second TS of hydrolytic Ge–O bond scission by H2O in aqueous Ge(OH)F2-OGe(OH)3 (a molecular model of GeO2), 3 further explicit waters, in pure water, associative path; at this point: Ge-O forms by B3LYP-D4/C-PCM => Ge-O distance (bond to the leaving group) 1.782 Å, magnitude of the imaginary frequency 105 cm-1, Ge-O distance (forming bond) 3.150 Å, angle between the forming bond and the bond to the leaving group 173 degrees
second transition state in the aqueous cleavage of the Ge-O bond of Ge(OH)3-OSi(OH)3 (a cluster model of SiGe's oxide) by H2O2 (keeping its O-O bond), 3 further explicit waters, etchant at 1 mol/L, associative path; at this point: H transfer by B3LYP-D4/C-PCM => Ge-O distance (bond to the leaving group) 1.979 Å, magnitude of the imaginary frequency 443 cm-1
first transition state in the aqueous cleavage of the Ge-O bond of GeH2(GeH3)-OH (a cluster model of germanium) by HF, 3 further explicit waters, etchant at 1 mol/L, associative path; at this point: Ge-F forms and 4 H transfers by B3LYP-D4/C-PCM => Ge-O distance (bond to the leaving group) 1.972 Å, magnitude of the imaginary frequency 347 cm-1, Ge-F distance (forming bond) 2.162 Å, angle between the forming bond and the bond to the leaving group 171 degrees
intermediate in the aqueous cleavage of the Ge-O bond of GeH2(GeH3)-OH (a cluster model of germanium) by HF, 3 further explicit waters, etchant at 1 mol/L, associative path; at this point: adduct by B3LYP-D4/C-PCM => Ge-O distance (bond to the leaving group) 2.428 Å, Ge-F distance (new bond) 1.902 Å, angle between the new bond and the bond to the leaving group 174 degrees